Simulation summary

1. RuTi (Pm-3m), manganese-for-titanium substitution: r2SCAN (remark: not checked against measurements; may not be converged with the cell's size) Mn impurity formation energy, referenced to bulk Mn and bulk Ti 1.22 eV
2. interstitial Pt in amorphous NbN, optimized from starting points in the largest free-volume pockets, avg. over sites: RPBE on r²SCAN geometries (remark: not checked against measurements; a learned potential made the glass; the glass settled further at some sites) heat of solution relative to bulk Pt 0.78 eV
3. Ti2N (P42/mnm), Fe on Ti's site: PBEsol on r²SCAN geometries (remark: not checked against measurements) Fe impurity formation energy, referenced to bulk Fe and bulk Ti 2.16 eV
4. Ni2Al3 (P-3m1), Na on Ni's site: RPBE on r²SCAN geometries (remark: not checked against measurements) Na impurity formation energy, referenced to bulk Na and bulk Ni 4.00 eV